clean MgO(100) surface, Ti atom (bonded to 4 Cl, and to O of the surface) of intact adsorbed TiCl4, 0.71 nm⁻² coverage by r2SCAN+rVV10 (remark: a bond of the surface opens) -> interatomic distance between bonded Ti and Cl atoms 2.32 Å, Ti–O(surf) bond length 1.77 Å, perpendicular height above the outermost heavy atom of the adsorbate-free substrate 2.3 Å
hydroxyl-covered (0001) face of alpha-Al2O3 bearing 15.3 bridged OH groups per square nanometre, Ti atom (in Cl2Ti; bonded to 2 Cl, and to 3 O of the surface) of the adsorbed product of the step O-H* + O-TiCl3* → (O)2TiCl2* + HCl (earlier: TiCl4 binds at O-H and loses Cl as HCl), 0.73 nm⁻² coverage by r2SCAN+rVV10 (remark: the product may have lower forms) -> interatomic distance between bonded Ti and Cl atoms 2.31 Å, shortest Ti(adsorbate)–O(surface) bond length 1.74 Å, longest Ti–O bond length to the surface 2.16 Å, perpendicular height above the outermost heavy atom of the adsorbate-free substrate 1.2 Å